Simulation summary

| formula | space group | theory | result |
|---|---|---|---|
| Cs3Bi2Br9 | P-3m1 | r2SCAN + spin-orbit coupling | magnitude of the valence-band spin splitting 0.00 meV; VB spin-splitting coefficient α 0.00 eV Å; CB spin splitting 0.00 meV; conduction-band spin-splitting constant α 0.00 eV Å |
| AgF | P63/mmc | r2SCAN + spin-orbit coupling | magnitude of the valence-band spin splitting 0.00 meV; VB spin-splitting coefficient α 0.00 eV Å; CB spin splitting 0.00 meV; conduction-band spin-splitting constant α 0.00 eV Å |
| triclinic C18H15Cl2N3O2 | P-1 | r2SCAN + spin-orbit coupling | magnitude of the valence-band spin splitting 0.00 meV; VB spin-splitting coefficient α 0.00 eV Å; CB spin splitting 0.00 meV; conduction-band spin-splitting constant α 0.00 eV Å |
| orthorhombic C2H6Cd3I6N2O2 | Pnnm | r2SCAN + spin-orbit coupling | magnitude of the valence-band spin splitting 0.00 meV; VB spin-splitting coefficient α 0.00 eV Å; CB spin splitting 0.00 meV; conduction-band spin-splitting constant α 0.00 eV Å |
| K2YBiTe4 | P2/m | r2SCAN + spin-orbit coupling | magnitude of the valence-band spin splitting 0.00 meV; VB spin-splitting coefficient α 0.00 eV Å; CB spin splitting 0.00 meV; conduction-band spin-splitting constant α 0.00 eV Å |
| C10H16N6S | P-1 | r2SCAN + spin-orbit coupling | magnitude of the valence-band spin splitting 0.00 meV; VB spin-splitting coefficient α 0.00 eV Å; CB spin splitting 0.00 meV; conduction-band spin-splitting constant α 0.00 eV Å |
| trigonal K2TeO3 (potassium tellurite) | P-3 | r2SCAN + spin-orbit coupling | magnitude of the valence-band spin splitting 0.00 meV; VB spin-splitting coefficient α 0.00 eV Å; CB spin splitting 0.00 meV; conduction-band spin-splitting constant α 0.00 eV Å |
| triclinic C10H11NTe | P-1 | r2SCAN + spin-orbit coupling | magnitude of the valence-band spin splitting 0.00 meV; VB spin-splitting coefficient α 0.00 eV Å; CB spin splitting 0.00 meV; conduction-band spin-splitting constant α 0.00 eV Å |
| monoclinic SrCaGaGeN | P21/m | r2SCAN + spin-orbit coupling | magnitude of the valence-band spin splitting 0.00 meV; VB spin-splitting coefficient α 0.00 eV Å; CB spin splitting 0.00 meV; conduction-band spin-splitting constant α 0.00 eV Å |
| tetragonal K2BaTa2O7 | I4/mmm | r2SCAN + spin-orbit coupling | magnitude of the valence-band spin splitting 0.00 meV; VB spin-splitting coefficient α 0.00 eV Å; CB spin splitting 0.00 meV; conduction-band spin-splitting constant α 0.00 eV Å |
| monoclinic Ca3Y2UAs6 | C2/m | r2SCAN + spin-orbit coupling | magnitude of the valence-band spin splitting 0.00 meV; VB spin-splitting coefficient α 0.00 eV Å; CB spin splitting 0.00 meV; conduction-band spin-splitting constant α 0.00 eV Å |
| monoclinic Na3Li2AtO6 | C2/m | r2SCAN + spin-orbit coupling | magnitude of the valence-band spin splitting 0.00 meV; VB spin-splitting coefficient α 0.00 eV Å; CB spin splitting 0.00 meV; conduction-band spin-splitting constant α 0.00 eV Å |
| orthorhombic TaF5 (tantalum pentafluoride) | Pnma | r2SCAN + spin-orbit coupling | magnitude of the valence-band spin splitting 0.00 meV; VB spin-splitting coefficient α 0.00 eV Å; CB spin splitting 0.00 meV; conduction-band spin-splitting constant α 0.00 eV Å |
| monoclinic K2PtBr6 (potassium hexabromoplatinate(IV)) | C2/m | r2SCAN + spin-orbit coupling | magnitude of the valence-band spin splitting 0.00 meV; VB spin-splitting coefficient α 0.00 eV Å; CB spin splitting 0.00 meV; conduction-band spin-splitting constant α 0.00 eV Å |
| tetragonal Cs2CaF4 | I4/mmm | r2SCAN + spin-orbit coupling | magnitude of the valence-band spin splitting 0.00 meV; VB spin-splitting coefficient α 0.00 eV Å; CB spin splitting 0.00 meV; conduction-band spin-splitting constant α 0.00 eV Å |
| orthorhombic TlBa2YO5 | Cmc21 | r2SCAN + spin-orbit coupling | magnitude of the valence-band spin splitting 0.00 meV; CB spin splitting 0.00 meV; conduction-band spin-splitting constant α 0.08 eV Å |
| monoclinic Tl2AgTaS4 | P21/c | r2SCAN + spin-orbit coupling | magnitude of the valence-band spin splitting 0.00 meV; VB spin-splitting coefficient α 0.00 eV Å; CB spin splitting 0.00 meV; conduction-band spin-splitting constant α 0.00 eV Å |
| triclinic C10H9BrN4S | P-1 | r2SCAN + spin-orbit coupling | magnitude of the valence-band spin splitting 0.00 meV; VB spin-splitting coefficient α 0.00 eV Å; CB spin splitting 0.00 meV; conduction-band spin-splitting constant α 0.00 eV Å |
| triclinic C3H4LiN7O | P-1 | r2SCAN + spin-orbit coupling | magnitude of the valence-band spin splitting 0.00 meV; VB spin-splitting coefficient α 0.00 eV Å; CB spin splitting 0.00 meV; conduction-band spin-splitting constant α 0.00 eV Å |
| AgAsS2 | C2/c | r2SCAN + spin-orbit coupling | magnitude of the valence-band spin splitting 0.00 meV; VB spin-splitting coefficient α 0.00 eV Å; CB spin splitting 0.00 meV; conduction-band spin-splitting constant α 0.00 eV Å |
| RbCd2Cl5 | Cmcm | r2SCAN + spin-orbit coupling | magnitude of the valence-band spin splitting 0.00 meV; VB spin-splitting coefficient α 0.00 eV Å; CB spin splitting 0.00 meV; conduction-band spin-splitting constant α 0.00 eV Å |
| trigonal Li6Hf2ZrN6 | P-31m | r2SCAN + spin-orbit coupling | magnitude of the valence-band spin splitting 0.00 meV; VB spin-splitting coefficient α 0.00 eV Å; CB spin splitting 0.00 meV; conduction-band spin-splitting constant α 0.00 eV Å |
| Li3IrH6 | Pnma | r2SCAN + spin-orbit coupling | magnitude of the valence-band spin splitting 0.00 meV; VB spin-splitting coefficient α 0.00 eV Å; CB spin splitting 0.00 meV; conduction-band spin-splitting constant α 0.00 eV Å |
| orthorhombic CsRbAsP2 | Fmmm | r2SCAN + spin-orbit coupling | magnitude of the valence-band spin splitting 0.00 meV; VB spin-splitting coefficient α 0.00 eV Å; CB spin splitting 0.00 meV; conduction-band spin-splitting constant α 0.00 eV Å |